Calculated properties

| compound | symmetry | case | theory | remark | result |
|---|---|---|---|---|---|
| Mg2ZnAl2 | #10 | - | PET-MAD-S 1.6 (machine-learned potential) | doubtful | lowest Γ-point phonon frequency excluding acoustic modes (imaginary reported as negative) 68.89 cm^-1 |
| VNi2Si | P21/m | at 20 GPa | DFT (r2SCAN) | - | mean density of states in a window of roughly ±0.2 eV centred on EF 0.579 states/eV per atom |
| CsBaBi | P4/nmm | at 3 GPa | DFT-PBEsol | - | K0 23 GPa |
| Ti4Mo3 | #8 | under 10 GPa | hybrid DFT (HSE06) | - | mean density of states in a window of roughly ±0.2 eV centred on EF 0.725 states/eV per atom |
| In5GaP4Sb2 | #8 | (001) plane strained biaxially by +1.6% | PET-OMat-S (machine-learned potential) | - | ΔE vs. the undeformed cell 3.946 meV/atom; average of the two in-plane principal stresses (tension taken as positive) 1.347 GPa |
| Hf2TiPd2Ni2Sb4 | #6 | under 8 GPa | PBEsol+DMFT | - | largest long-lived d-shell local moment in the paramagnetic state 0.182 μB; maximum instantaneous local moment of a d shell 1.663 μB; mass enhancement m*/m 1.156 |
| Ta2MoCo6Al3 | #123 | - | MACE-MPA-0 (machine-learned potential) | without LO-TO splitting | highest Γ-point phonon frequency 317 cm^-1 |
| In4AlP4Sb | #160 | [0001] axis strained uniaxially by -1% | hybrid DFT (HSE06) | - | computed band gap 0.19 eV |
| BaSb4 | #14 | lattice fixed to that of CaSb4 | DFT-PBEsol | - | mean density of states in a window of roughly ±0.2 eV centred on EF 0.335 states/eV per atom |
| Nb2MoO8 | #35 | (001) plane strained biaxially by +1% | hybrid DFT (HSE06) | - | computed band gap 2.57 eV |
| AgCuAl2S4 | #121 | - | PET-MAD-S 1.6 (machine-learned potential) | - | lowest Γ-point phonon frequency excluding acoustic modes (imaginary reported as negative) 69.58 cm^-1 |
| SrZrSe3 | #62 | - | DFT (r2SCAN) | - | cell volume per atom 26.3 A^3/atom |